Calculated properties

r2SCAN-L gives ZnScMg₂ (space group P4mm, #99) a DOS within ~0.2 eV of EF of 0.787 states/eV per atom and a mean carrier speed at the Fermi energy of 3.920 10⁵ m/s.
v2-sregTM gives a (110)-oriented surface of PdRuZr₂ (space group P4/mmm, #123) (9.1 Å film) a work function Φ of 4.05 eV.
DFT-r2SCAN gives Ga₂GeTe (space group I-42d, #122) an effective mass of electrons of 0.04 m0.
PET-OMAD-S (machine-learned potential) predicts that the (110) surface of HfTiSi4 (space group F222) (6.3 Å film) has a specific surface energy of 2.25 J/m2.
DFT-PBEsol gives La4Zr3ScBi2Sb2 (space group C2) a V/N of 27.8 Å³/atom.
DFT-PBEsol gives AlGa₂Y₆ (space group P-62m, #189) a c33 of 74.72 GPa, a c44 of 36.43 GPa, a ν_VRH of 0.339, a vL (polycrystal) of 4.107 km/s, a polycrystalline shear wave velocity of 2.027 km/s and an elastic-constant Debye temperature TD of 229.3 K.
DFT-r2SCAN predicts that MgZnO2 (space group Pmc21) has a lattice constant a of 3.263 angstrom, a length of lattice vector b of 5.615 angstrom and a c lattice constant of 5.161 angstrom.
PET-OMat-S (machine-learned potential) gives HfTiIr4Ga2 (space group Cmmm) a V/N of 15.3 Å³/atom.
DFT-HSE06 gives substitutional Zr on the Fe site (ZrFe) in iron digermanide (space group I4/mcm, #140) (1 in 8) a DOS within ~0.4 eV of EF of 0.267 states/eV per atom, a spin polarization near EF of 15.93 % and a largest local magnetic moment (spin contribution) of 2.751 Bohr magnetons.
r2SCAN+rVV10 gives a neutral P vacancy (VP) (site 1 of 6) in AlIn₆P₆Sb (space group R3m, #160) (42-atom cell, from the pure elements) (remark: doubtful: it includes the strain energy of another functional's geometry) an E_form of 2.75 eV.
DFT-PBEsol predicts that a neutral In vacancy (VIn) (5-fold site) in In₂Cd₂O₅ (space group R3m, #160) (36-atom cell, from the pure elements) has an E_form of 7.69 eV.
TM predicts that substitutional Hg on the In site (HgIn) in InPtMg₂Sr (space group I4mm, #107) (1 in 5) (remark: doubtful: it includes the strain energy of another functional's geometry) has a substitution energy of -0.22 eV.
DFT-r2SCAN gives a (110)-oriented surface of Ga₄PtIr₃ (space group P4/mmm, #123) (10.3 Å film) a work function Φ of 5.01 eV.
DFT-PBEsol gives substitutional C on the P site (CP) in ZnNi₅P (space group P4/mmm, #123) (1 in 4) a substitution energy of 3.00 eV.
r2SCAN+rVV10 gives Zn₅MnZrHf₅ (space group Imm2, #44) a DOS within ~0.4 eV of EF of 0.443 states/eV per atom.
optB88-vdW predicts that CuCaSrSb (space group I-4m2, #119) has a bulk modulus B0 of 40 GPa.
DFT-PBEsol gives a neutral Sn vacancy (VSn) in Sn₂Ga₃PtY₃ (space group P31m, #157) (27-atom cell) a DOS within ~0.4 eV of EF of 0.449 states/eV per atom.
PET-OMat-S (machine-learned potential) predicts that Hf₅C₄N (space group I4/m, #87) has an E_f of -1.22 eV/atom.
PET-OMat-S (machine-learned potential) gives a (010)-oriented surface of AlAgSr₂ (space group P2₁/m, #11) (9.3 Å film) a specific surface energy of 0.52 J/m2.
rev-vdW-DF2 predicts that Si substituting for C in Ta2CSeTe (space group P3m1) (1 in 7) has a substitution energy of 1.89 eV.
DFT-HSE06 predicts that In substituting for Ti in ε-Ti2N (space group P42/mnm) (1 in 16) has a substitution energy of 4.11 eV.
r2SCAN+rVV10 gives a neutral O vacancy (site 3 of 3) in Sr2MnGe2O7 (space group P-421m) (48-atom cell, from the pure elements) (remark: doubtful: it includes the strain energy of another functional's geometry) an E_form of 3.78 eV.
DFT-r2SCAN predicts that Zn₈NbTi₃ (space group P3m1, #156) has a DOS within ~0.4 eV of EF of 0.527 states/eV per atom, a spin polarization near EF of -22.24 % and a largest local magnetic moment (spin contribution) of 1.248 Bohr magnetons.
DFT-r2SCAN predicts that Co₄Ir₂MoTa (space group Amm2, #38) has a DOS within ~0.4 eV of EF of 0.625 states/eV per atom, a spin polarization near EF of -23.29 % and a largest local magnetic moment (spin contribution) of 1.241 Bohr magnetons.
DFT-PBEsol gives substitutional Zn on the Co site (ZnCo) (site 1 of 2) in Co₃Fe₅B₈ (space group Cm, #8) (1 in 6) a DOS within ~0.4 eV of EF of 0.702 states/eV per atom, a spin polarization near EF of -41.65 %, a total spin magnetic moment of the cell of 7.152 Bohr magnetons and a largest local magnetic moment (spin contribution) of 1.026 Bohr magnetons.
DFT-HSE06 gives a neutral native Br interstitial (Brᵢ) in cesium magnesium bromide (space group P6₃/mmc, #194) (30-atom cell, from the pure elements) (remark: doubtful: it includes the strain energy of another functional's geometry) an E_form of 1.50 eV.
DFT-HSE06 predicts that Zn₃Hg₂Se₂STe₂ (space group Cm, #8) has a formation energy referenced to the Cm phases of Hg₂Zn₃Se₃Te₂ and Hg₂Zn₃S₃Te₂ of 0.340 meV atom⁻¹.
BEEF-vdW gives a slab cut parallel to the (010) plane of SnAg₂Se₃ (about 13 Å thick ({110} on the underlying cubic axes), with Te for the outermost Se) a work function Φ of 4.81 eV.
DFT-r2SCAN gives substitutional Na on the Nb site (NaNb) (12-fold site) in Nb₃B₄ (space group C2/m, #12) (1 in 15) a lattice constant a of 4.573 angstrom, a length of lattice vector b of 14.07 angstrom, a c lattice constant of 3.134 angstrom, an average nearest-neighbor distance at the 12-coordinate dopant site of 2.475 angstrom and an atomic volume change ΔΩ/Ω0 of 0.306 %.
PBEsol+SOC gives a (101)-oriented surface of CoFe₂B₂ (space group P4/mbm, #127) (3.8 Å film) a net magnetic moment μ of 0.97 Bohr magnetons per atom.
PBEsol+DMFT gives Zn substituting for Co in NbCo4Cu (space group F-43m) (1 in 16) a largest screened d-shell local moment in the paramagnetic phase of 0.447 Bohr magnetons and a largest instantaneous d-shell magnetic moment of 1.764 Bohr magnetons.
DFT-HSE06 gives VNiGa (space group P63/mmc) a DOS within ~0.2 eV of EF of 0.648 states/eV per atom.